compound  symmetry  case  theory  result
hexagonal C40 titanium disilicide  -  uniaxial [1$\bar{1}$00] strain of +1.5%, laterally clamped  PET-OMat-S (machine-learned potential)  E$_{strain}$ 2.539 meV/atom; σ (uniaxial, tension positive) 3.762 GPa
Ti5In4  I4/mmm  +2.25% shear strain between [100] and [001]  PET-OMat-S (machine-learned potential)  E$_{strain}$ -0.287 meV/atom; shear stress 1.248 GPa
LiNbIrAl intermetallic  P$\bar{4}$2m, no. 111  (100) biaxial strain, ε$_{∥}$ = +1.6%, ε$_{⊥}$ = 0  PET-MAD-S 1.6 (machine-learned potential)  E$_{strain}$ 7.257 meV/atom; mean biaxial stress (tension positive) 4.771 GPa
MnFe$_{5}$Al$_{6}$ intermetallic  P4/mmm, no. 123  +2.25% [110]/[001] shear strain  PET-OMat-S (machine-learned potential)  E$_{strain}$ 2.503 meV/atom; shear stress 2.949 GPa
Nb$_{2}$V$_{3}$Mo intermetallic  R$\bar{3}$m, no. 166  (0001) in-plane biaxial strain of -2%  r²SCAN+SOC  E$_{strain}$ 11.48 meV/atom; mean biaxial stress (tension positive) -5.945 GPa
NbW$_{2}$Mo$_{3}$Co$_{7}$ intermetallic  R3m, no. 160  (0001) in-plane biaxial strain of -3.6%  PET-OMat-S (machine-learned potential)  E$_{strain}$ 56.32 meV/atom; mean biaxial stress (tension positive) -21.02 GPa
Al4SiC4  P63mc  -2% uniaxial strain along [0001]  DFT-r2SCAN  E$_{strain}$ 5.804 meV/atom; σ (uniaxial, tension positive) -8.364 GPa
stannite copper zinc germanium selenide  -  (110) in-plane biaxial strain of +2.25%  PET-OMat-S (machine-learned potential)  E$_{strain}$ 7.922 meV/atom; mean biaxial stress (tension positive) 2.438 GPa
ordered Ba$_{1.5}$Sr$_{0.5}$MgSi$_{2}$O$_{7}$  Cm, no. 8  uniaxial [010] strain of +3%, laterally clamped  DFT-PBEsol  E$_{strain}$ 6.036 meV/atom; σ (uniaxial, tension positive) 4.521 GPa
MgRuIn intermetallic  Amm2, no. 38  (001) in-plane biaxial strain of -3.6%  DFT-PBEsol  E$_{strain}$ 34.02 meV/atom; mean biaxial stress (tension positive) -9.268 GPa
PbHgAg$_{2}$S$_{2}$Te$_{2}$  C2, no. 5  +1% [010] uniaxial strain  MACE-MPA-0 (machine-learned potential)  E$_{strain}$ 0.136 meV/atom; σ (uniaxial, tension positive) 0.142 GPa
alpha-quartz silica  -  +2.4% [11$\bar{2}$0]/[0001] shear strain  non-SCC DFTB (tight binding)  E$_{strain}$ 1.037 meV/atom; shear stress 1.119 GPa